Simulation summary

* ordered GaSe0.5S0.5, nanosheet: DFT-PBEsol average in-plane Young's modulus of the sheet 77.15 N/m
* MoSeTe, nanosheet: WC average in-plane Young's modulus of the sheet 96.76 N/m
* AsTaSe4, nanosheet: DFT-r2SCAN average in-plane Young's modulus of the sheet 46.46 N/m
* SnSSe, nanosheet: DFT-PBEsol average in-plane Young's modulus of the sheet 65.46 N/m